[transition-state theory on r2SCAN+rVV10] Si32C16O48H32 model of organosilicate glass (SiCOH) in which one bridge in four is CH2, reaction Si-C + H2 → Si-H + H-C of one molecule with one Si-C bond, site selected as typical, Si–C distance 1.87 Å, first shell of 1 O and 3 C for the attacked Si, 2 H and 2 Si for the leaving C, Si–C–neighbor angles 109°, 110°, 116° (remark: not checked against measurements; the glass is a bond-switching model; other bonds change too; no tunnelling or back reaction): log10 of the prefactor in s⁻¹ (including the zero-point term, 25 °C) = 10.0, log10 of the rate constant in s⁻¹ (once the molecule is beside the bond, 400 °C) = -13.4, log10 of the rate per bond in s⁻¹ (in equilibrium with the gas at 1 bar, 400 °C) = -17.0, log10 of the prefactor in s⁻¹ (including the zero-point term, 400 °C) = 10.1, log10 of the rate constant in s⁻¹ (once the molecule is beside the bond, 900 °C) = -3.5, log10 of the rate per bond in s⁻¹ (in equilibrium with the gas at 1 bar, 900 °C) = -7.0
[HSE06 on r2SCAN geometries] a-InGaZnO4 (cooling rate 270 K/ps), O atom (neighbours Zn at 1.98 Å (which has 4 O), Zn at 2.18 Å (4 O), In at 2.21 Å (6 O), In at 2.25 Å (6 O); 1.75 Å from the defect) at an O vacancy holding one H (charge +1; as H on metal; the missing O was bonded to 1 In, 1 Ga and 2 Zn; nearest metals Ga at 1.9 Å, Zn at 2.0 Å, In at 2.1 Å, Zn at 2.6 Å and Ga at 3.5 Å) (remark: such values missed their lab check; a learned potential made the glass): quadrupole coupling C_Q of ¹⁷O = -3.86 MHz, field-gradient asymmetry η = 0.47
[HSE06] wurtzite GaN, vacancy–arsenic defect pair (Va(N)–As(N)), lowest-energy configuration for each charge state (remark: its two charges lie on unlike sites or axes; not checked against measurements): transition level above valence band (+1/0) = 2.72 eV, pressure coefficient of the transition level's height above the valence band (+1/0) = -9 meV/GPa, pressure coefficient of the transition level's depth below the conduction band (+1/0) = 47 meV/GPa
[harmonic transition-state theory on r2SCAN+rVV10//rev-vdW-DF2] the reaction CHCCHC* → CCHC* + CH* on Rh(111) (remark: the same calculation in rev-vdW-DF2 missed its lab check on barriers; a much lower path may exist; the slab's lower magnetic state isn't used): log10 of the forward rate constant in s⁻¹ (200 °C) = -0.9, log10 of the forward rate constant in s⁻¹ (300 °C) = 1.5, log10 of the forward rate constant in s⁻¹ (400 °C) = 3.2, log10 of the backward rate constant in s⁻¹ (300 °C, per site at unit coverages) = 1.3